Calculations on In(Ge) (site 4 of 6) in monoclinic SnGe11 (C2) (substitution level 1/22) with r2SCAN+SOC (remark: doubtful: it includes the strain energy of another functional's geometry) yield a substitution energy E_sub of 0.54 eV.